- HgZn4Te4S (I-4): r2SCAN-L (remark: doubtful: it includes the strain energy of another functional's geometry) mixing energy relative to HgZn$_{4}$S$_{5}$ and HgZn$_{4}$Te$_{5}$ in the I$\bar{4}$ structure 16.67 meV atom⁻¹
- HgZn4TeS4 (P1): HSE06 (remark: doubtful: it includes the strain energy of another functional's geometry) mixing energy relative to HgZn$_{4}$S$_{5}$ and HgZn$_{4}$Te$_{5}$ in the I$\bar{4}$ structure 24.47 meV atom⁻¹